1. elpasolite Cs2KCoF6: r2SCAN+U mean atomic volume 18.2 Å³ per atom
2. NaV4O8 (P21/c): r2SCAN+U formation enthalpy -2.44 eV/atom
3. Cu3Ru4O12 (Im-3): r2SCAN max. atomic moment 1.13 Bohr magnetons, magnetisation μ0M 0.41 T, absolute spin polarisation at the Fermi level 97 %, energy gain of the FM state over the most stable alternative spin configuration 28 meV per magnetic atom
4. sodium azide (R-3m): PBE density ρ 1.76 g/cm3, ΔE vs. competing phases -74 meV per atom, atomization energy per atom 4.31 eV/atom; vs observed: density = 1.846 g/cm³ (F5_1, trigonal)
5. SiH3Br (Cmc21): r2SCAN+D4 crystal lattice energy 34.1 kJ/mol, lattice energy without dispersion correction 17.5 kJ/mol
6. TiVO4 (Pmn21): r2SCAN density ρ 4.44 g/cm3, ΔE vs. competing phases 18 meV per atom, atomization energy per atom 6.41 eV/atom
7. Ta2Te (P4/nmm): r2SCAN+rVV10 density ρ 12.58 g/cm3, atomization energy per atom 6.65 eV/atom, total density of states (TDOS) at EF 0.82 per eV per atom
8. lithium gallium hydride (I41/a): HSE06 calculated Eg 4.75 eV